Computed values

Calculations on a LaNiO3/t-PbZr0.5Ti0.5O3 (P4mm)/LaNiO3 (001) junction with NiO2-terminated electrodes at zero bias (short circuit) (17 cation planes thick, ending in PbO, ordered alloy, cubic perovskite LaNiO3 strained to fit the film, abrupt single-domain model, at the interface that the polarization points toward) with r2SCAN+rVV10 (remark: not checked against measurements; the electrode is strained by up to 5.1%) yield a distance between the film's outermost cation plane and the first electrode plane of 1.57 angstrom, an interface-plane rumpling on the electrode side of 0.04 angstrom, an areal Bader charge density of the nearer half of the electrode of -2.68 e/nm², a mean Bader charge on the outermost oxygen atoms of the film of -1.19 e and a largest outward offset of the film's O from its terminal cation layer of -0.33 angstrom.

Calculations on a shorted capacitor of polar (Pca21) Hf0.5Zr0.5O2 (001) between Ti-ended TiN(111) electrodes (8 cation planes thick, ordered alloy, rock-salt TiN strained to fit the film, abrupt single-domain model, polarization counted from cubic fluorite, with 1/2 F added for each outermost cation at its top interface, polarized away from the top interface, at the interface that the polarization points toward) with r2SCAN+rVV10 (remark: not checked against measurements; the film reconstructed here) yield a distance between the film's outermost cation plane and the first electrode plane of 2.63 angstrom, an interface-plane rumpling on the electrode side of 0.21 angstrom, an areal Bader charge density of the nearer half of the electrode of 5.89 e/nm², a mean Bader charge on the outermost oxygen atoms of the film of -1.42 e and a largest outward offset of the film's O from its terminal cation layer of 1.53 angstrom.

Calculations on a shorted capacitor of wurtzite Al0.67Sc0.33N (0001) on Pt(111) and under Al(111) (8 cation planes thick, ordered alloy with zigzag chains of the rarer cation, fcc Pt and fcc Al strained to fit the film, abrupt single-domain model, polarized toward the top interface, at the interface that the polarization points away from) with r2SCAN+rVV10 (remark: not checked against measurements) yield a distance between the film's outermost cation plane and the first electrode plane of 2.56 angstrom, an interface-plane rumpling on the electrode side of 0.41 angstrom, an areal Bader charge density of the nearer half of the electrode of 0.51 e/nm², a mean Bader charge on the outermost nitrogen atoms of the film of -1.83 e and a largest outward offset of the film's N from its terminal cation layer of 0.48 angstrom.

Calculations on an MFM capacitor at V = 0 (film: Pca21 Hf0.5Zr0.5O2 (111), both electrodes: Ru (0001)) (6 cation planes thick, ordered alloy, hcp Ru strained to fit the film, abrupt single-domain model, polarization counted from cubic fluorite, with 1 O added for each outermost cation at its top interface, polarized away from the top interface, at the interface that the polarization points away from) with r2SCAN+rVV10 (remark: not checked against measurements; the film reconstructed here) yield a distance between the film's outermost cation plane and the first electrode plane of 3.58 angstrom, an interface-plane rumpling on the electrode side of 0.16 angstrom, an areal Bader charge density of the nearer half of the electrode of 7.83 e/nm², a mean Bader charge on the outermost oxygen atoms of the film of -1.06 e and a largest outward offset of the film's O from its terminal cation layer of 2.40 angstrom.

Calculations on a shorted capacitor of tetragonal (P4mm) BaTiO3 (001) between RuO2-ended SrRuO3(001) electrodes (17 cation planes thick, ending in BaO, at -2% biaxial strain, cubic perovskite SrRuO3 strained to fit the film, abrupt single-domain model, at the interface that the polarization points away from) with r2SCAN+rVV10 (remark: not checked against measurements) yield a distance between the film's outermost cation plane and the first electrode plane of 2.14 angstrom, an interface-plane rumpling on the electrode side of 0.10 angstrom, an areal Bader charge density of the nearer half of the electrode of -0.84 e/nm², a mean Bader charge on the outermost oxygen atoms of the film of -1.18 e and a largest outward offset of the film's O from its terminal cation layer of 0.10 angstrom.

With r2SCAN+rVV10, we obtain for a wurtzite-structured Ga0.67Sc0.33N(0001) thin film with nitrogen-terminated MoN(0001) top and bottom electrodes shorted together (8 cation planes thick, ordered alloy with zigzag chains of the rarer cation, NiAs-type MoN strained to fit the film, abrupt single-domain model, at the interface that the polarization points away from) (remark: not checked against measurements; an electrode reconstructed) a distance between the film's outermost cation plane and the first electrode plane of 2.23 angstrom, an interface-plane rumpling on the electrode side of 0.19 angstrom, an areal Bader charge density of the nearer half of the electrode of -1.87 e/nm², a mean Bader charge on the outermost nitrogen atoms of the film of -1.19 e and a largest outward offset of the film's N from its terminal cation layer of 0.80 angstrom.

Calculations on a wurtzite AlN(0001) capacitor with shorted IrAl(110) electrodes (8 cation planes thick, CsCl-type IrAl strained to fit the film, abrupt single-domain model, at the interface that the polarization points toward) with r2SCAN+rVV10 (remark: not checked against measurements; the electrode is strained by up to 5.8%) yield a distance between the film's outermost cation plane and the first electrode plane of 2.49 angstrom, an interface-plane rumpling on the electrode side of 0.19 angstrom, an areal Bader charge density of the nearer half of the electrode of -5.19 e/nm², a mean Bader charge on the outermost nitrogen atoms of the film of -2.39 e and a largest outward offset of the film's N from its terminal cation layer of -0.52 angstrom.

Calculations on a SrVO3/t-KNbO3 (P4mm)/SrVO3 (001) junction with SrO-terminated electrodes at zero bias (short circuit) (17 cation planes thick, ending in NbO2, cubic perovskite SrVO3 strained to fit the film, abrupt single-domain model, at the interface that the polarization points away from) with r2SCAN+rVV10 (remark: not checked against measurements) yield a distance between the film's outermost cation plane and the first electrode plane of 2.08 angstrom, an interface-plane rumpling on the electrode side of 0.05 angstrom, an areal Bader charge density of the nearer half of the electrode of 0.70 e/nm², a mean Bader charge on the outermost oxygen atoms of the film of -1.29 e and a largest outward offset of the film's O from its terminal cation layer of 0.17 angstrom.

With r2SCAN+rVV10, we obtain for a shorted TiN/KNbO3/TiN ferroelectric capacitor (tetragonal P4mm film, all layers (001)-oriented) (17 cation planes thick, ending in NbO2, rock-salt TiN strained to fit the film, abrupt single-domain model, at the interface that the polarization points toward) (remark: not checked against measurements; the electrode is strained by up to 6.0%) a distance between the film's outermost cation plane and the first electrode plane of 2.16 angstrom, an interface-plane rumpling on the electrode side of 0.20 angstrom, an areal Bader charge density of the nearer half of the electrode of 2.07 e/nm², a mean Bader charge on the outermost oxygen atoms of the film of -1.28 e and a largest outward offset of the film's O from its terminal cation layer of 0.03 angstrom.

With r2SCAN+rVV10, we obtain for a ferroelectric Pca2_1 Hf0.5Zr0.5O2(001) film sandwiched between Zr-terminated ZrB2(0001) electrodes under short-circuit conditions (8 cation planes thick, ordered alloy, AlB2-type ZrB2 strained to fit the film, abrupt single-domain model, polarization counted from cubic fluorite, at the interface that the polarization points toward) (remark: not checked against measurements; the film became distorted at an interface; the film reconstructed here) a distance between the film's outermost cation plane and the first electrode plane of 2.84 angstrom, an interface-plane rumpling on the electrode side of 0.15 angstrom, an areal Bader charge density of the nearer half of the electrode of 5.62 e/nm², a mean Bader charge on the outermost oxygen atoms of the film of -1.40 e and a largest outward offset of the film's O from its terminal cation layer of 1.57 angstrom.

With r2SCAN+rVV10, we obtain for the NbN/Zn0.67Mg0.33O/NbN stack in short circuit ((0001)-oriented wurtzite film, N-terminated (111) electrodes) (8-cation-layer film, minority cations ordered in zigzag chains, rocksalt NbN electrodes strained to the film lattice, monodomain with sharp interfaces, at the contact where P points away from the electrode) (remark: not checked against measurements; an electrode reconstructed) a distance between the film's outermost cation plane and the first electrode plane of 2.89 angstrom, an interface-plane rumpling on the electrode side of 0.13 angstrom, an areal Bader charge density of the nearer half of the electrode of 2.47 e/nm², a mean Bader charge on the outermost oxygen atoms of the film of -1.36 e and a largest outward offset of the film's O from its terminal cation layer of 0.58 angstrom.

Calculations on a shorted capacitor of tetragonal (P4mm) KNbO3 (001) between Ru-ended RuAl(001) electrodes (17 cation planes thick, ending in NbO2, CsCl-type RuAl strained to fit the film, abrupt single-domain model, at the interface that the polarization points toward) with r2SCAN+rVV10 (remark: not checked against measurements; the electrode is strained by up to 5.8%) yield a distance between the film's outermost cation plane and the first electrode plane of 1.95 angstrom, an interface-plane rumpling on the electrode side of 0.00 angstrom, an areal Bader charge density of the nearer half of the electrode of 0.21 e/nm², a mean Bader charge on the outermost oxygen atoms of the film of -1.16 e and a largest outward offset of the film's O from its terminal cation layer of -0.13 angstrom.

With r2SCAN+rVV10, we obtain for an MFM capacitor at V = 0 (film: Pca21 Hf0.5Zr0.5O2 (001), both electrodes: Mo (110)) (6 cation planes thick, ordered alloy, bcc Mo strained to fit the film, abrupt single-domain model, polarization counted from cubic fluorite, at the interface that the polarization points away from) (remark: not checked against measurements) a distance between the film's outermost cation plane and the first electrode plane of 2.78 angstrom, an interface-plane rumpling on the electrode side of 0.27 angstrom, an areal Bader charge density of the nearer half of the electrode of 3.03 e/nm², a mean Bader charge on the outermost oxygen atoms of the film of -1.24 e and a largest outward offset of the film's O from its terminal cation layer of 1.47 angstrom.

Calculations on a shorted capacitor of wurtzite GaN (0001) between Ta-ended TaN(111) electrodes (8 cation planes thick, rock-salt TaN strained to fit the film, single domain, at the interface that the polarization points away from) with r2SCAN+rVV10 (remark: not checked against measurements; an interface reacted) yield a distance between the film's outermost cation plane and the first electrode plane of 2.71 angstrom, an interface-plane rumpling on the electrode side of 0.00 angstrom, an areal Bader charge density of the nearer half of the electrode of 5.07 e/nm², a mean Bader charge on the outermost nitrogen atoms of the film of -1.63 e and a largest outward offset of the film's N from its terminal cation layer of 0.62 angstrom.

Calculations on a shorted capacitor of monoclinic (P21/c) ZrO2 (001) between Si-ended CoSi2(001) electrodes (8 cation planes thick, clamped to the polar phase's lattice, twofold axis a along the polar phase's long axis, fluorite-type CoSi2 strained to fit the film, abrupt single-domain model, at the narrower of its two interfaces) with r2SCAN+rVV10 (remark: not checked against measurements; the film reconstructed here) yield a distance between the film's outermost cation plane and the first electrode plane of 2.62 angstrom, an interface-plane rumpling on the electrode side of 0.13 angstrom, an areal Bader charge density of the nearer half of the electrode of 2.73 e/nm², a mean Bader charge on the outermost oxygen atoms of the film of -1.50 e and a largest outward offset of the film's O from its terminal cation layer of 0.99 angstrom.

With r2SCAN+rVV10, we obtain for a parallel-plate capacitor of wurtzite-type Al0.67Sc0.33N(0001) with both Pt(111) plates grounded (8 cation planes thick, ordered alloy with zigzag chains of the rarer cation, fcc Pt strained to fit the film, abrupt single-domain model, with 1/3 N added for each outermost cation at its top interface, polarized away from the top interface, at the interface that the polarization points toward) (remark: not checked against measurements) a distance between the film's outermost cation plane and the first electrode plane of 2.41 angstrom, an interface-plane rumpling on the electrode side of 0.10 angstrom, an areal Bader charge density of the nearer half of the electrode of -5.17 e/nm², a mean Bader charge on the outermost nitrogen atoms of the film of -2.17 e and a largest outward offset of the film's N from its terminal cation layer of -0.43 angstrom.